SiMe3F adsorbed on fluorinated α-Al2O3(0001), with 15.3 bridging F per nm², intact molecule, surface coverage 0.73 nm^-2 | RPBE-D3//r2SCAN+rVV10 (remark: not checked against measurements) | adsorption energy (negative if bound): -0.31 eV
C6H6 on Si-terminated tetragonal MoSi2(112) | r2SCAN+rVV10//rev-vdW-DF2 (remark: the same calculation in rev-vdW-DF2 missed its lab check) | adsorption energy E_ads (negative = bound): -0.94 eV | formation energy with CH4(g) and H2(g) as reference states: 6.32 eV
AlH(CH3)2 adsorbed on (110)-oriented, Al/Ni-terminated NiAl after prior adsorption of 8.5 CO per nm², slab cell with a surface area of 0.94 nm² | optB88-vdW//rev-vdW-DF2 (remark: the same calculation in rev-vdW-DF2 missed its lab check on clean surfaces) | adsorption energy E_ads (negative = bound): -1.04 eV
thiophene adsorbed on amorphous HfO2 with 6.7 OH per nm², intact molecule, surface coverage 0.84 nm^-2 | RPBE-D3//r2SCAN+rVV10 (remark: not checked against measurements; one small patch, and a learned potential made the glass) | adsorption energy (negative if bound): -0.75 eV
HfCp2Cl2 adsorbed on TiN(111), with a full layer of NH in the places of the next N, intact molecule, surface coverage 1.08 nm^-2 | rev-vdW-DF2 (remark: not checked against measurements; an idealized termination) | adsorption energy (negative if bound): -0.71 eV
CH3C(CH3)NC(CH3)O* on Cu(111) | RPBE//rev-vdW-DF2 (remark: the same calculation in rev-vdW-DF2 missed its lab check) | adsorption energy E_ads (negative = bound): 0.82 eV | reaction energy of formation from gaseous CH4, NH3, H2O and H2: 7.20 eV
PH3 adsorbate on a clean RuAl(110) substrate, intact molecule, surface coverage 1.00 nm^-2 | rev-vdW-DF2 (remark: the same calculation in r2SCAN+rVV10 missed its lab check; at best metastable, as a reacted form is lower in r2SCAN+rVV10) | adsorption energy (negative if bound): -1.73 eV
TiCl4 adsorbate on a GaN(10-10) slab whose top Ga each carry one F and whose top N each carry one H, intact molecule, surface coverage 1.01 nm^-2 | r2SCAN+rVV10 (remark: not checked against measurements; at best metastable, as a reacted form is lower in r2SCAN+rVV10) | adsorption energy (negative if bound): -1.11 eV
CHCOH* on Ir(211) | optB88-vdW//rev-vdW-DF2 (remark: the same calculation in rev-vdW-DF2 missed its lab check) | adsorption energy E_ads (negative = bound): -3.90 eV | E_form (ref. CH4(g), H2O(g), H2(g)): 1.53 eV
atomic O adsorbed on β-Si3N4(0001) with 6.0 Si-H and 6.0 NH per nm², surface coverage 0.67 /nm² | RPBE-D3//r2SCAN+rVV10 (remark: not checked against measurements; at best metastable, as a reacted form is lower in r2SCAN+rVV10; a bond of the surface opens) | adsorption energy (negative if bound): -2.52 eV | adsorption energy relative to ½ O2: 0.38 eV
Al(CH3)2Cl adsorbed on Al-terminated θ-CuAl2(001) precovered with 8.2 Cl per nm², 1.46 nm² cell | rev-vdW-DF2 (remark: this method missed its lab check on clean surfaces; the surface itself rearranges) | adsorption energy E_ads (negative = bound): -0.42 eV
SiMe3(NMe2) adsorbed on bare anatase TiO2(101), intact molecule, surface coverage 0.86 nm^-2 | rev-vdW-DF2//r2SCAN+rVV10 (remark: not checked against measurements) | adsorption energy (negative if bound): -1.02 eV